First-principles data

formula  method  remark  static dielectric constant
In₀.₇Sn₀.₂₅Si₀.₀₅O₁.₆₅ glass  r2SCAN  a learned potential made the glass  15.1
Pb₀.₅Si₀.₅O₁.₅ glass  r2SCAN  a learned potential made the glass  12.0
amorphous In63Si27Zn10 oxide  r2SCAN  a learned potential made the glass  11.7
Si₀.₆₅B₀.₃₅O₁.₈₂₅ glass  r2SCAN  a learned potential made the glass  3.55
Si₀.₂₉Ga₀.₂₈In₀.₂₂Al₀.₂₁O₁.₆₄₅ glass  r2SCAN  a learned potential made the glass  9.71
Ag₅As₃₇S₅₈ glass  r2SCAN  a learned potential made the glass  11.4
amorphous Ge32As17Se51  r2SCAN  a learned potential made the glass  13.5
Si₀.₆₃Al₀.₃₇OxNy glass (N/(N+O) = 0.5)  r2SCAN  a learned potential made the glass  7.79
Ti₀.₈₉Ge₀.₁₁O₂ glass  r2SCAN  a learned potential made the glass  24.2
Ge₅₀S₂₁Sb₁₃Se₁₆ glass  r2SCAN  a learned potential made the glass  19.6
Si₀.₅₈Al₀.₁₅B₀.₁₄Sr₀.₁₃OxNy glass (N/(N+O) = 0.58)  r2SCAN  a learned potential made the glass  8.40
Al₀.₅₇Si₀.₄₃OxNy glass (N/(N+O) = 0.49)  r2SCAN  a learned potential made the glass  9.00
In₀.₇₁Ge₀.₂₉O₁.₆₄₅ glass  r2SCAN  a learned potential made the glass  13.8
amorphous Al61Hf34Si5 oxide  r2SCAN  a learned potential made the glass  12.0
melt-quenched amorphous 85.7HfO2·9.1Al2O3·5.1Nb2O5  r2SCAN  a learned potential made the glass  17.0
Ge₅₀Se₃₅Te₁₅ glass  r2SCAN  a learned potential made the glass  22.7
Si₀.₆₆Al₀.₁₇Ba₀.₁₇OxNy glass (N/(N+O) = 0.32)  r2SCAN  a learned potential made the glass  8.71
amorphous Hf59Si22Al19 oxide  r2SCAN  a learned potential made the glass  12.7
amorphous Si52Ca48 oxynitride with 33% N  r2SCAN  a learned potential made the glass  11.4
amorphous La53Zr40Te7 oxide  r2SCAN  a learned potential made the glass  24.3
amorphous Al60Y20Zr15Si5 oxide  r2SCAN  a learned potential made the glass  12.1
Ge₃₄Se₅₀Te₁₆ glass  r2SCAN  a learned potential made the glass  13.7
amorphous Hf45Nb29La18Si8 oxide  r2SCAN  a learned potential made the glass  18.6
Ge₁₄Si₄₉Te₃₇ glass  r2SCAN  a learned potential made the glass  14.5
Ge₄₆S₄₀Te₁₄ glass  r2SCAN  a learned potential made the glass  19.1
amorphous Ge18Sb5Te50Se27  r2SCAN  a learned potential made the glass  20.3
Si₀.₆₄H₀.₂₃C₀.₀₈N₀.₀₅ glass (ρ = 2.295 g/cm³)  r2SCAN  a learned potential made the glass  12.9
amorphous Si72Ca28 oxynitride with 17% N  r2SCAN  a learned potential made the glass  8.19
Si₀.₄₂Hf₀.₃₂Ge₀.₂₆O₂ glass  r2SCAN  a learned potential made the glass  7.03
Al₀.₄₄Ti₀.₃₃Si₀.₁₇La₀.₀₆O₁.₇₅ glass  r2SCAN  a learned potential made the glass  12.9
Ge₂₄In₂₀Te₅₆ glass  r2SCAN  a learned potential made the glass  25.1
Si₀.₉Zr₀.₁OxNy glass (N/(N+O) = 0.42)  r2SCAN  a learned potential made the glass  6.94